At the LDA+U level, CrCs$_2$F$_6$Rb (Fm$\bar{3}$m) (remark: doubtful: it includes the strain energy of another functional's geometry) shows an excess enthalpy over a mechanical mixture of Fm$\bar{3}$m Rb$_3$CrF$_6$ and Fm$\bar{3}$m Cs$_3$CrF$_6$ of -38.68 meV per atom.